DFT results

NiCoP4O12 (space group C2/c) by r2SCAN+U => square root of the per-axis mean-square displacement (MSD) of Ni at 298 K 0.074 Å, square root of the per-axis mean-square displacement (MSD) of Co at 298 K 0.079 Å, square root of the per-axis mean-square displacement (MSD) of P at 298 K 0.073 Å, square root of the per-axis mean-square displacement (MSD) of O at 298 K 0.102 Å
Cs<sub>3</sub>Nb<sub>2</sub>Br<sub>9</sub> (space group No. 194) by r2SCAN+rVV10 => square root of the per-axis mean-square displacement (MSD) of Cs at 298 K 0.165 Å, square root of the per-axis mean-square displacement (MSD) of Nb at 298 K 0.119 Å, square root of the per-axis mean-square displacement (MSD) of Br at 298 K 0.151 Å
Cr<sub>2</sub>Te<sub>2</sub>BrCl (space group No. 25) by r2SCAN+rVV10 => square root of the per-axis mean-square displacement (MSD) of Cr at 298 K 0.094 Å, square root of the per-axis mean-square displacement (MSD) of Te at 298 K 0.093 Å, square root of the per-axis mean-square displacement (MSD) of Br at 298 K 0.123 Å, square root of the per-axis mean-square displacement (MSD) of Cl at 298 K 0.121 Å
Li<sub>2</sub>Pt(OH)<sub>6</sub> (space group No. 147) by r2SCAN+rVV10 => square root of the per-axis mean-square displacement (MSD) of Li at 298 K 0.123 Å, square root of the per-axis mean-square displacement (MSD) of Pt at 298 K 0.074 Å, square root of the per-axis mean-square displacement (MSD) of O at 298 K 0.101 Å, square root of the per-axis mean-square displacement (MSD) of H at 298 K 0.153 Å
RuGa<sub>2</sub> (space group No. 70) by r²SCAN => square root of the per-axis mean-square displacement (MSD) of Ru at 298 K 0.057 Å, square root of the per-axis mean-square displacement (MSD) of Ga at 298 K 0.072 Å
tetragonal scheelite BiVO4 (space group I41/a) by r²SCAN => square root of the per-axis mean-square displacement (MSD) of Bi at 298 K 0.102 Å, square root of the per-axis mean-square displacement (MSD) of V at 298 K 0.072 Å, square root of the per-axis mean-square displacement (MSD) of O at 298 K 0.099 Å
Zn3GaAlSe6 (space group R3) by r²SCAN => square root of the per-axis mean-square displacement (MSD) of Zn at 298 K 0.117 Å, square root of the per-axis mean-square displacement (MSD) of Ga at 298 K 0.103 Å, square root of the per-axis mean-square displacement (MSD) of Al at 298 K 0.102 Å, square root of the per-axis mean-square displacement (MSD) of Se at 298 K 0.102 Å
TbCrTeO<sub>6</sub> (space group No. 163) by r2SCAN+U => square root of the per-axis mean-square displacement (MSD) of Tb at 298 K 0.067 Å, square root of the per-axis mean-square displacement (MSD) of Cr at 298 K 0.059 Å, square root of the per-axis mean-square displacement (MSD) of Te at 298 K 0.054 Å, square root of the per-axis mean-square displacement (MSD) of O at 298 K 0.076 Å
o-SiP<sub>2</sub> (space group No. 55) by r2SCAN+rVV10 => square root of the per-axis mean-square displacement (MSD) of Si at 298 K 0.098 Å, square root of the per-axis mean-square displacement (MSD) of P at 298 K 0.101 Å
Ni<sub>3</sub>In (space group No. 194) by r²SCAN => square root of the per-axis mean-square displacement (MSD) of Ni at 298 K 0.079 Å, square root of the per-axis mean-square displacement (MSD) of In at 298 K 0.072 Å
NaMgAs (space group No. 129) by r²SCAN => square root of the per-axis mean-square displacement (MSD) of Na at 298 K 0.177 Å, square root of the per-axis mean-square displacement (MSD) of Mg at 298 K 0.104 Å, square root of the per-axis mean-square displacement (MSD) of As at 298 K 0.099 Å
LiErSe<sub>2</sub> (space group No. 166) by r²SCAN => square root of the per-axis mean-square displacement (MSD) of Li at 298 K 0.196 Å, square root of the per-axis mean-square displacement (MSD) of Er at 298 K 0.093 Å, square root of the per-axis mean-square displacement (MSD) of Se at 298 K 0.093 Å
PdSnF<sub>6</sub> (space group No. 163) by r²SCAN => square root of the per-axis mean-square displacement (MSD) of Pd at 298 K 0.090 Å, square root of the per-axis mean-square displacement (MSD) of Sn at 298 K 0.084 Å, square root of the per-axis mean-square displacement (MSD) of F at 298 K 0.122 Å
Sm3SbO7 (space group Cmcm) by r²SCAN => square root of the per-axis mean-square displacement (MSD) of Sm at 298 K 0.077 Å, square root of the per-axis mean-square displacement (MSD) of Sb at 298 K 0.051 Å, square root of the per-axis mean-square displacement (MSD) of O at 298 K 0.084 Å
Hf<sub>4</sub>Co<sub>7</sub>Ge<sub>6</sub> (space group No. 229) by r²SCAN => square root of the per-axis mean-square displacement (MSD) of Hf at 298 K 0.069 Å, square root of the per-axis mean-square displacement (MSD) of Co at 298 K 0.064 Å, square root of the per-axis mean-square displacement (MSD) of Ge at 298 K 0.064 Å
WRb2Br6 (space group C2/m, no. 12) by r2SCAN+U+rVV10 => square root of the per-axis mean-square displacement (MSD) of Rb at 298 K 0.198 Å, square root of the per-axis mean-square displacement (MSD) of W at 298 K 0.137 Å, square root of the per-axis mean-square displacement (MSD) of Br at 298 K 0.182 Å
pyrite FeS<sub>2</sub> (space group No. 205) by r²SCAN => square root of the per-axis mean-square displacement (MSD) of Fe at 298 K 0.050 Å, square root of the per-axis mean-square displacement (MSD) of S at 298 K 0.055 Å
K<sub>3</sub>InP<sub>2</sub> (space group No. 72) by r2SCAN+rVV10 => square root of the per-axis mean-square displacement (MSD) of K at 298 K 0.177 Å, square root of the per-axis mean-square displacement (MSD) of In at 298 K 0.115 Å, square root of the per-axis mean-square displacement (MSD) of P at 298 K 0.128 Å
CuBC<sub>4</sub>N<sub>4</sub> (space group No. 215) by r²SCAN => square root of the per-axis mean-square displacement (MSD) of Cu at 298 K 0.170 Å, square root of the per-axis mean-square displacement (MSD) of B at 298 K 0.161 Å, square root of the per-axis mean-square displacement (MSD) of C at 298 K 0.173 Å, square root of the per-axis mean-square displacement (MSD) of N at 298 K 0.190 Å
FeZr3F15 (space group R-3c) by r2SCAN+U => square root of the per-axis mean-square displacement (MSD) of Fe at 298 K 0.068 Å, square root of the per-axis mean-square displacement (MSD) of Zr at 298 K 0.060 Å, square root of the per-axis mean-square displacement (MSD) of F at 298 K 0.103 Å
Cu<sub>3</sub>PS<sub>4</sub> (space group No. 31) by r²SCAN => square root of the per-axis mean-square displacement (MSD) of Cu at 298 K 0.115 Å, square root of the per-axis mean-square displacement (MSD) of P at 298 K 0.078 Å, square root of the per-axis mean-square displacement (MSD) of S at 298 K 0.087 Å
X1-Er<sub>2</sub>SiO<sub>5</sub> by r²SCAN => square root of the per-axis mean-square displacement (MSD) of Er at 298 K 0.065 Å, square root of the per-axis mean-square displacement (MSD) of Si at 298 K 0.061 Å, square root of the per-axis mean-square displacement (MSD) of O at 298 K 0.081 Å
Sr<sub>2</sub>Cu<sub>3</sub>O<sub>4</sub>Cl<sub>2</sub> (space group No. 139) by r²SCAN => square root of the per-axis mean-square displacement (MSD) of Sr at 298 K 0.097 Å, square root of the per-axis mean-square displacement (MSD) of Cu at 298 K 0.091 Å, square root of the per-axis mean-square displacement (MSD) of O at 298 K 0.104 Å, square root of the per-axis mean-square displacement (MSD) of Cl at 298 K 0.123 Å
ScVCo2Sb2 (space group Pmn21) by r²SCAN => square root of the per-axis mean-square displacement (MSD) of Sc at 298 K 0.069 Å, square root of the per-axis mean-square displacement (MSD) of V at 298 K 0.067 Å, square root of the per-axis mean-square displacement (MSD) of Co at 298 K 0.066 Å, square root of the per-axis mean-square displacement (MSD) of Sb at 298 K 0.064 Å